DFT results

## single Ru interstitial in H-free a-SiOC containing 9% C, defect charge 0, ensemble average over cells
r2SCAN+rVV10 on r2SCAN geometries results
remark: not checked against measurements; the glass is a bond-switching model; an electronic state is unsure; a saddle is unconfirmed
activation barrier for moving 10 Å from the ground-state site: 3.00 eV

## an extra Sr atom in amorphous SiO2, charge +2, mean over cells
HSE06 on r2SCAN geometries results
remark: not checked against measurements; a learned potential made the glass
activation barrier for moving 10 Å from the ground-state site: 1.09 eV